interstitial O in amorphous In-Ga oxide (In:Ga = 1:1) (at a site where it rests at charge 0 as a peroxide ion, with O bonded to In at 2.17 Å, In at 2.19 Å, and O bonded to Ga at 1.96 Å, Ga at 2.20 Å, In at 2.29 Å) was studied in r2SCAN (remark: a learned potential made the glass; not checked against measurements, and a related check on crystals missed; a single hole may be bound too weakly; one site in one model), where its defect correlation energy U_eff equals -0.65 eV.

One impact of a neutral 5 eV H atom on bare Si(100)-p(2×2) surface with asymmetric dimers (incidence: normal, aim offset: 0.1 Å from the highest Si, impact parameters: 0.10 Å (Si, top) and 1.82 Å (Si, 1.4 Å below top), slab: 0 K) was studied in r2SCAN molecular dynamics (remark: one trajectory, not a mean), where its end-of-run kinetic energy of the non-escaping atoms at t = 76 fs equals 0.55 eV, its potential-energy increase ΔE$_p$ in the final frame, at 76 fs equals 0.43 eV and its energy dissipated by the damping representing the surrounding solid by the end of the 76 fs run equals 0.00 eV.

The reaction Si(nPr)(OMe)3 → C6H15O3Si* + H* (by C-H scission; Si(nPr)(OMe)3 = trimethoxy(propyl)silane) on clean (110) facet of W (1.13 nm² periodic slab model) was studied in r2SCAN+rVV10 (remark: not checked against measurements; other bonds change too), where its ΔE$_r$ for forming the adsorbed products from the non-interacting reactants, with the surface annealed equals -3.48 eV.

Within HSE06 on r2SCAN+rVV10 geometries, layered hexagonal (held flat) AlN with Zr on 6.25% of the cation sites and compensating vacancies on 2.08% of the cation sites (stress-free, one quasi-random Al44Zr3N48 cell) (remark: not checked against measurements) is found to have an E$_{VBM}$ − E$_{VBM}$(wurtzite), aligned at the anions of -0.11 eV and a CBM relative to wurtzite CBM (aligned at the anions) of 0.21 eV.

the H-elimination step cyclo[CH$_2$CH$_2$CH$_2$CH$_2$CH]* → cyclo[CH$_2$CH$_2$CH$_2$CHCH]* + H* on a NiSi(111) slab with Ni/Si termination was studied in harmonic transition-state theory on optB88-vdW//rev-vdW-DF2 (remark: the same calculation in rev-vdW-DF2 missed its lab check on barriers), where its log10 k$_f$(200 °C) in s⁻¹ equals 0.5, its log10 k$_f$(300 °C) in s⁻¹ equals 2.7, its log10 k$_f$(400 °C) in s⁻¹ equals 4.3 and its log10 of the reverse reaction rate per site in s⁻¹ at unit coverages and 300 °C equals 0.5.

Within RPBE, Pt6 cluster adsorbed on clean ZrN(100) (unreacted with the surface) (remark: the same calculation in r2SCAN+rVV10 missed its lab check; a larger cell may hold a lower, longer shape; the program warned about an electronic state) is found to have an energy of the heaped or upright form less the flat-lying form of 0.74 eV.

Within LAK on r2SCAN geometries, an O atom (bonded to 1 In and 3 Zn; 2.78 Å from the defect) at interstitial H (charge -1; as H on metal; nearest metals Zn at 1.7 Å, Zn at 1.7 Å, In at 2.7 Å, In at 3.2 Å and Zn at 3.4 Å) in non-crystalline In–Ga–Zn oxide with [In]:[Ga]:[Zn] = 2:1:2 (remark: such values missed their lab check; a learned potential made the glass; usually not the lowest form at this charge; the sign means little, as η is near 1) is found to have a C_Q(¹⁷O) of 2.30 MHz.

the gas-phase reaction HfMe(OMe)3 → HfMe(OMe)2 + OMe was studied in CCSD(T)//PBE0-D3(BJ) (remark: not checked against measurements), where its bond-breaking enthalpy at 298 K equals 524.8 kJ mol⁻¹.